First-principles data

[r2SCAN+rVV10] LiYPaSe4 (Imma): nearest neighbours (Li–Se) = 2.62 Å, nearest neighbours (Pa–Se) = 2.85 Å, nearest neighbours (Y–Se) = 2.85 Å